DFT results

According to rev-vdW-DF2, an ordered monolayer of the carboxylic acid C9H18O2 (R-COOH → RCOO* + ½ H2, R = octyl) on bare Ir(111) (remark: this kind of calculation missed its lab check) has a grafting density σ with minimum energy per molecule (σ = 3.93, 4.49 or 5.24) of 3.93 molecules/nm².
At the rev-vdW-DF2 level, an ordered monolayer of the aminosilane C16H37NSi (O-H* + R-SiMe2(NMe2) → O-SiMe2R* + HNMe2, R = dodecyl) on 4H-SiC(0001), with one OH on each top Si atom (remark: this kind of calculation missed its lab check; on the hexagonally stacked one of this polytype's two terraces; at one density or more, the reference surface relaxed to a lower form) shows a grafting density σ with minimum energy per molecule (σ = 2.04, 2.44 or 3.05) of 2.04 molecules/nm².
According to BEEF-vdW on rev-vdW-DF2 geometries, an ordered monolayer of the carboxylic acid C8H8O2 (R-COOH → RCOO* + H*, R = benzyl, H* on a surface anion) on adsorbate-free monoclinic HfO<sub>2</sub>(001) surface (remark: this kind of calculation missed its lab check; at one density or more, includes a rearrangement of the surface) has a more stable of the coverages 2.53 and 3.79 by energy per molecule of 2.53 molecules/nm².
At the optB88-vdW on rev-vdW-DF2 geometries level, an ordered monolayer of the thiol C11H25NS (R-SH → RS* + ½ H2, R = 11-aminoundecyl) on (111) face of bare rhodium (remark: this kind of calculation missed its lab check) shows a grafting density σ with minimum energy per molecule (σ = 4.02, 4.6 or 5.36) of 4.02 molecules/nm².
At the BEEF-vdW on rev-vdW-DF2 geometries level, an ordered monolayer of the phosphonic acid C18H39O3P (R-PO(OH)2 → RPO3H* + ½ H2, R = octadecyl) on clean (100) facet of TiN (remark: this kind of calculation missed its lab check) shows a grafting density σ with minimum energy per molecule (σ = 3.2, 3.74 or 4.48) of 3.74 molecules/nm².
At the rev-vdW-DF2 level, an ordered monolayer of the thiol C11H24S (R-SH → RS* + H*, R = undecyl, H* on a surface anion) on clean rutile TiO<sub>2</sub> (110) surface (remark: this kind of calculation missed its lab check; sensitive to the slab's thickness; at one density or more, not every molecule is bonded to the surface; at one density or more, protons moved, so the layer isn't quite the equation's product) shows a grafting density σ with minimum energy per molecule (σ = 2.61, 3.49 or 5.23) of 2.61 molecules/nm².
At the r2SCAN+rVV10 on rev-vdW-DF2 geometries level, an ordered monolayer of the alcohol C4H10O (R-OH → RO* + H*, R = butyl, H* on a surface anion) on clean h-La<sub>2</sub>O<sub>3</sub>(0001) surface (remark: this kind of calculation missed its lab check; at one density or more, includes a rearrangement of the surface) shows a grafting density σ with minimum energy per molecule (σ = 2.99, 3.74 or 4.99) of 3.74 molecules/nm².
According to rev-vdW-DF2, an ordered monolayer of the thiol C6H6S (R-SH → RS* + ½ H2, R = phenyl) on bare ZrN(100) (remark: this kind of calculation missed its lab check) has a grafting density σ with minimum energy per molecule (σ = 3.18, 3.82 or 4.77) of 3.18 molecules/nm².
According to BEEF-vdW on rev-vdW-DF2 geometries, an ordered monolayer of the carboxylic acid C9H18O2 (R-COOH → RCOO* + ½ H2, R = octyl) on unpassivated θ-TaN(0001), Ta-terminated (remark: this kind of calculation missed its lab check; at one density or more, a carboxylate has bent over, and binds through its carbon too) has a grafting density σ with minimum energy per molecule (σ = 3.84, 4.48 or 5.38) of 3.84 molecules/nm².
At the r2SCAN+rVV10 on rev-vdW-DF2 geometries level, an ordered monolayer of the phosphonic acid C4H11O3P (R-PO(OH)2 → RPO3H* + H*, R = butyl, H* on a surface anion) on clean β-Ga<sub>2</sub>O<sub>3</sub>(010) slab (remark: this kind of calculation missed its lab check; at one density or more, protons moved, so the layer isn't quite the equation's product; at one density or more, includes a rearrangement of the surface) shows a grafting density σ with minimum energy per molecule (σ = 1.46, 2.91 or 4.37) of 1.46 molecules/nm².
According to rev-vdW-DF2, an ordered monolayer of the phosphonic acid C10H6F17O3P (R-PO(OH)2 → RPO3H* + H*, R = 1H,1H,2H,2H-perfluorodecyl, H* on a surface anion) on clean rutile GeO<sub>2</sub> (110) surface (remark: this kind of calculation missed its lab check; sensitive to the slab's thickness; at one density or more, a proton has passed between the heads, so the equation gives their average form; at one density or more, protons moved, so the layer isn't quite the equation's product) has a grafting density σ with minimum energy per molecule (σ = 2.24, 2.8 or 3.74) of 2.24 molecules/nm².
At the r2SCAN+rVV10 on rev-vdW-DF2 geometries level, an ordered monolayer of the alkyne C20H38 (R-C≡CH → RCC* + ½ H2, R = octadecyl) on bare Co(0001) (remark: this kind of calculation missed its lab check) shows a grafting density σ with minimum energy per molecule (σ = 3.81, 4.76 or 5.44) of 3.81 molecules/nm².
At the BEEF-vdW on rev-vdW-DF2 geometries level, an ordered monolayer of the thiol C12H26S (R-SH → RS* + ½ H2, R = dodecyl) on bare Al(111) (remark: this kind of calculation missed its lab check) shows a grafting density σ with minimum energy per molecule (σ = 3.63, 4.15 or 4.84) of 3.63 molecules/nm².
According to BEEF-vdW on rev-vdW-DF2 geometries, an ordered monolayer of the phosphonic acid C11H26NO3P (R-PO(OH)2 → RPO3H* + ½ H2, R = 11-aminoundecyl) on (111) face of bare platinum (remark: this kind of calculation missed its lab check; at one density or more, includes a rearrangement of the surface) has a grafting density σ with minimum energy per molecule (σ = 3.75, 4.28 or 5) of 4.28 molecules/nm².